Calculated properties

According to DFT (PBEsol), Sc$_{6}$WO$_{12}$ (#148) ((0001)-plane biaxial strain: +2.4%, cell clamped out of plane) (remark: doubtful: two programs disagree under PBEsol) has an energy difference ΔE with respect to the unstrained lattice of 14.16 meV per atom. At the PET-OMat-S (machine-learned potential) level, Mg6MnO8 (Fm-3m) (+1% uniaxial strain along [001], other dimensions held) shows an energy difference ΔE with respect to the unstrained lattice of 0.742 meV per atom and an axial stress under uniaxial loading (tensile positive) of 2.305 GPa. At the PET-MAD-S 1.6 (machine-learned potential) level, ZrCu$_{3}$S$_{4}$ (#215) (under biaxial strain of -1% in the (001) plane) shows an energy difference ΔE with respect to the unstrained lattice of 1.179 meV per atom and a mean biaxial stress (tension positive) of -0.903 GPa. According to DFT (PBEsol), AuPTe (#8) (uniaxially strained by +2.4% along [010], zero transverse strain) has an energy difference ΔE with respect to the unstrained lattice of 6.071 meV per atom and an axial stress under uniaxial loading (tensile positive) of 3.593 GPa. At the MEAM (force field) level, CoFe5 (Amm2) (+0.8% uniaxial strain along [100]) shows an energy difference ΔE with respect to the unstrained lattice of 0.562 meV per atom and an axial stress under uniaxial loading (tensile positive) of 1.878 GPa. At the DFT (PBEsol) level, Cu2CdGeTe4 (I-42m) (+2% uniaxial strain along [001]) shows an energy difference ΔE with respect to the unstrained lattice of 1.255 meV per atom and an axial stress under uniaxial loading (tensile positive) of 0.758 GPa. At the DFT (PBEsol) level, Ru3Co2 (I4/mmm) (+2.4% uniaxial strain along [001], other dimensions held) shows an energy difference ΔE with respect to the unstrained lattice of 8.515 meV per atom and an axial stress under uniaxial loading (tensile positive) of 9.446 GPa. According to PET-OMat-S (machine-learned potential), Ba$_{2}$Bi$_{2}$O$_{5}$ (#46) (under biaxial strain of -1.5% in the (001) plane) has an energy difference ΔE with respect to the unstrained lattice of 3.744 meV per atom and a mean biaxial stress (tension positive) of -2.011 GPa. At the PET-OMAD-S (machine-learned potential) level, InTe (#225) (uniaxial strain ∥ [111]: -2.4%) shows an energy difference ΔE with respect to the unstrained lattice of 1.866 meV per atom and an axial stress under uniaxial loading (tensile positive) of -0.832 GPa. At the DFT (PBEsol) level, Mg$_{6}$GeO$_{8}$ (#225) ((001)-plane biaxial strain: +1.6%, cell clamped out of plane) shows an energy difference ΔE with respect to the unstrained lattice of 4.863 meV per atom and a mean biaxial stress (tension positive) of 5.024 GPa. At the PET-OMat-S (machine-learned potential) level, Sn7S2Se2Te3 (R-3m) (+2.4% biaxial strain in the (0001) plane, other dimensions held) shows an energy difference ΔE with respect to the unstrained lattice of 10.40 meV per atom and a mean biaxial stress (tension positive) of 2.220 GPa. According to DFT (r2SCAN), In3Al2Sb2As3 (Imm2) (+3% biaxial strain in the (010) plane) has an energy difference ΔE with respect to the unstrained lattice of 17.78 meV per atom and a mean biaxial stress (tension positive) of 3.233 GPa. At the DFT (PBEsol) level, zinc-blende InSb (F-43m) (+1.6% biaxial strain in the (110) plane, other dimensions held) shows an energy difference ΔE with respect to the unstrained lattice of 4.258 meV per atom and a mean biaxial stress (tension positive) of 1.543 GPa. According to DFT (r2SCAN), TaNbMo12 (R-3) (+1.5% biaxial strain in the (0001) plane, other dimensions held) (remark: doubtful) has an energy difference ΔE with respect to the unstrained lattice of 12.69 meV per atom. At the DFT (r2SCAN) level, YIr2In (P63/mmc) (+4.5% uniaxial strain along [1-100]) shows an energy difference ΔE with respect to the unstrained lattice of 13.10 meV per atom and an axial stress under uniaxial loading (tensile positive) of 4.458 GPa. At the DFT (PBEsol) level, a sheet of Pb2SSe (-1.6% biaxial strain in its plane) shows an energy difference ΔE with respect to the unstrained lattice of 6.470 meV per atom and a mean in-plane 2D stress (positive = tensile) of -1.453 N/m. According to rev-vdW-DF2, HRhS$_{2}$ (#31) (under biaxial strain of -1.6% in the (010) plane) has an energy difference ΔE with respect to the unstrained lattice of 4.548 meV per atom and a mean biaxial stress (tension positive) of -2.880 GPa. According to PET-OMat-S+D3(BJ) (machine-learned potential), TiSn$_{2}$S$_{3}$Se$_{3}$ (#146) (uniaxial strain ∥ [11-20]: +2%) has an energy difference ΔE with respect to the unstrained lattice of 2.431 meV per atom and an axial stress under uniaxial loading (tensile positive) of 1.679 GPa. According to rev-vdW-DF2, ZrTe$_{5}$ (#63) (uniaxial strain ∥ [001]: +0.75%) has an energy difference ΔE with respect to the unstrained lattice of 0.381 meV per atom and an axial stress under uniaxial loading (tensile positive) of 0.465 GPa. At the GFN1-xTB (tight binding) level, B1 InN (under biaxial strain of -1.6% in the (001) plane) shows an energy difference ΔE with respect to the unstrained lattice of 7.234 meV per atom and a mean biaxial stress (tension positive) of -5.528 GPa. According to DFT (r2SCAN), BaSrLaTaO$_{6}$ (#8) (uniaxial strain ∥ [001]: +1.5%) has an energy difference ΔE with respect to the unstrained lattice of 1.815 meV per atom and an axial stress under uniaxial loading (tensile positive) of 2.596 GPa. At the SevenNet-l3i5 (machine-learned potential) level, NbRu$_{3}$ (#139) (uniaxial strain ∥ [001]: -3.6%) shows an energy difference ΔE with respect to the unstrained lattice of 3.151 meV per atom and an axial stress under uniaxial loading (tensile positive) of -1.624 GPa. According to rigid-ion Morse (force field), beta-Al2TiO5 (Cmcm) (+2.4% biaxial strain in the (001) plane) has an energy difference ΔE with respect to the unstrained lattice of 13.63 meV per atom and a mean biaxial stress (tension positive) of 8.518 GPa. At the PET-OMAD-S (machine-learned potential) level, NiAs-type MgTe (#194) (uniaxial strain ∥ [11-20]: +1%) shows an energy difference ΔE with respect to the unstrained lattice of 0.518 meV per atom and an axial stress under uniaxial loading (tensile positive) of 0.642 GPa.